compound, case, method, remark, result
non-crystalline InGaZnO4 formed by cooling at 270 kelvin per picosecond, "Ga atom (bonded to 4 O; 3.42 Å from the defect) at an O vacancy holding one H (charge +1; as H on metal; the missing O was bonded to 2 In and 1 Ga; nearest metals Ga at 1.5 Å, In at 2.2 Å, In at 2.7 Å, Ga at 3.5 Å and Ga at 3.6 Å)", LAK on r2SCAN geometries, such values missed their lab check; a learned potential made the glass, ⁷¹Ga quadrupole coupling constant (C_Q) 11.5 MHz
gas-phase reaction YCp3 + H2O → YCp2(OH) + CpH, -, PBE0-D3(BJ), not checked against measurements, "enthalpy change of the reaction at 298 K 25.2 kJ/mol; ΔrS(298 K, 1 bar) 72 J/(mol K)"
a 6-atom Cu cluster on α-cristobalite SiO2(101) with 4.9 single silanols per nm², "lowest form found, unreacted with the surface", r2SCAN+rVV10, this method missed its lab check; may include a change of the surface itself, E_(N−1) + E1 − EN (adsorbed clusters and isolated adatom) 2.75 eV
baddeleyite-type HfO2, "defect pair of a Sn substitutional on Hf and an O monovacancy (SnHf–VO), charge -1, spin 1/2, on the O site with 3 Hf at a mean 2.08 Å, about C1 symmetry, nucleus: O with 3 Hf at 2.07 to 2.18 Å, 2.53 Å from the atom with the most spin", PBEsol on HSE06 geometries, -, isotropic hyperfine interaction with the oxygen-17 nucleus -25.7 MHz; uniaxial hyperfine constant b of the oxygen-17 nucleus (A∥ = a + 2b) -2.30 MHz; ¹⁷O NQCC -1.29 MHz; net spin within the atom's Voronoi cell 0.030 electrons